Calculated properties

Cd3MgS4 [No. 31] by an optimally tuned hybrid (PBE-based, with a spin-orbit correction) -> calculated Eg^dir − Eg (optimally tuned hybrid) 0.00 eV
RhTe (rhodium monotelluride) [No. 164] by DFT (PBEsol) -> density ρ 8.15 g/cm^3, E_hull (compound itself excluded from the hull) 196 meV atom⁻¹, electronic DOS g(EF) 0.70 per eV per atom
CeB [Cmcm] by r2SCAN meta-GGA -> net spin moment 0.00 Bohr magnetons per atom
Au4KLa2 [No. 139], (001) facet by r2SCAN meta-GGA -> γ_surf 0.36 J m-2
BaIrZn2 [No. 63], (001) facet by r2SCAN meta-GGA -> work function Φ 3.52 eV
anatase-type ZrO2 [I41/amd] by diffusion Monte Carlo on cohesion (with LDA's fixed nodes, against r2SCAN) -> DMC correction to the cohesive energy 0.15 eV per atom
Al6C9Zr5 [No. 166] by r2SCAN meta-GGA -> density ρ 4.98 g/cm^3, E_hull (compound itself excluded from the hull) 0 meV atom⁻¹, cohesive energy per atom 6.58 eV per atom, electronic DOS g(EF) 0.09 per eV per atom
Lu14O47Si14 [No. 8], neutral Si vacancy defect (Vac_Si), Si-rich by r2SCAN meta-GGA -> ΔEf 2.87 eV